DFT results

According to OFR2, AlSc5 (P-62m, No. 189) has a formation energy of -0.11 eV/atom.
At the BLYP level, PbBa4O5 (I4/m, No. 87) (remark: doubtful: it includes the strain energy of another functional's geometry) shows a formation energy of -2.39 eV/atom.
At the OFR2 level, ZnNi2Y (Pmma, No. 51) (remark: doubtful: it includes the strain energy of another functional's geometry) shows a formation energy of -0.42 eV/atom.
According to DFT (PBEsol), ZnNi3Sr2Ge4 (P-4m2, No. 115) has a formation energy of -0.50 eV/atom.
According to hybrid DFT (HSE06), Al7PN2Sb4 (R3m) (remark: doubtful: it includes the strain energy of another functional's geometry) has a formation energy of -0.16 eV/atom.
Experiment gives WBaO4 (I41/a) a formation enthalpy of -402 kcal/mol, or -2.91 eV/atom (298 K). According to DFT (LDA), WBaO4 (Cmcm, No. 63) (remark: doubtful: it includes the strain energy of another functional's geometry) has a formation energy of -2.90 eV/atom.
According to hybrid DFT (HSE06), ZrSrSbPO8 (Cm, No. 8) has a formation energy of -2.50 eV/atom.
At the MS-PBEl level, TiHfSe2Te2 (Cm, No. 8) (remark: doubtful: it includes the strain energy of another functional's geometry) shows a formation energy of -0.99 eV/atom.
According to DFT (LDA), Al2Ga2N3P (R3m, No. 160) (remark: doubtful: it includes the strain energy of another functional's geometry) has a formation energy of -1.00 eV/atom.
At the DFT (r2SCAN) level, Ni2BrCl3 (P-1, No. 2) (P-1 configuration, 50% heteroatomic pairs) (remark: doubtful: it includes the strain energy of another functional's geometry) shows a formation energy of -0.65 eV/atom.
According to optB86b-vdW, Ga2InB3As6 (P3m1, No. 156) (remark: doubtful: it includes the strain energy of another functional's geometry) has a formation energy of 0.13 eV/atom.
At the r²SCAN+rVV10 level, PtTiS4 (P-3m1, No. 164) (remark: doubtful: it includes the strain energy of another functional's geometry) shows a formation energy of -1.03 eV/atom.
At the vdW-DF level, ZnCoZr2 (P4/mmm, No. 123) (remark: not the ground state; doubtful: it includes the strain energy of another functional's geometry) shows a formation energy of -0.26 eV/atom.
At the DFT (r2SCAN) level, SrGe2Te3 (P-3m1, No. 164) shows a formation energy of -0.60 eV/atom.
According to MACE-MPA-0 (machine-learned potential), Co2SrGeP (Cm, No. 8) has a formation energy of -0.64 eV/atom.
At the MACE-MPA-0 (machine-learned potential) level, Zr5Se8 (R-3m, No. 166) shows a formation energy of -1.36 eV/atom.
At the DFT (PBEsol) level, MnBa2TeO6 (P4/mmm, No. 123) shows a formation energy of -2.07 eV/atom.
At the DFT (PBEsol) level, MgSrGe4 (P6/mmm, No. 191) shows a formation energy of -0.25 eV/atom.
At the DFT (PBEsol) level, ZrTiCN (P4mm, No. 99) shows a formation energy of -1.39 eV/atom.
At the PET-OMat-S (machine-learned potential) level, Ni5Os4 (I4/mmm, No. 139) shows a formation energy of 0.14 eV/atom.
According to PET-OMat-S (machine-learned potential), Ga5Cr2Ti (I4/mmm, No. 139) (remark: not the ground state) has a formation energy of -0.10 eV/atom.
At the r²SCAN+rVV10 level, IrNiZr4Ge2Si2 (Cm, No. 8) (remark: doubtful: it includes the strain energy of another functional's geometry) shows a formation energy of -0.99 eV/atom.
At the WC level, CuZn5SiO8 (Immm, No. 71) (remark: doubtful: it includes the strain energy of another functional's geometry) shows a formation energy of -1.50 eV/atom.
According to DFT (LDA), Ge6PbTe8 (R-3, No. 148) (remark: doubtful: it includes the strain energy of another functional's geometry) has a formation energy of 0.02 eV/atom.
At the DFT (PBEsol) level, CoSrF6 (R-3m, No. 166) (remark: doubtful) shows a formation energy of -2.55 eV/atom.
According to TM, HgGeSe (C2/m, No. 12) (remark: doubtful: it includes the strain energy of another functional's geometry) has a formation energy of -0.02 eV/atom.
At the OFR2 level, NiAs-type TiTe shows a formation energy of -0.68 eV/atom.
At the hybrid DFT (HSE06) level, In8CuCoNi2 (P422, No. 89) shows a formation energy of -0.04 eV/atom.
At the DFT (PBEsol) level, CrCoTlO6 (P312, No. 149) shows a formation energy of -1.22 eV/atom.
At the DFT (PBEsol) level, NiCo2Fe5 (P42/mmc, No. 131) shows a formation energy of 0.01 eV/atom.
According to SOGGA, FeScO3 (R-3c, No. 167) has a formation energy of -2.28 eV/atom.
At the hybrid DFT (HSE06) level, AgNaBeSiSe4 (C2, No. 5) shows a formation energy of -0.67 eV/atom.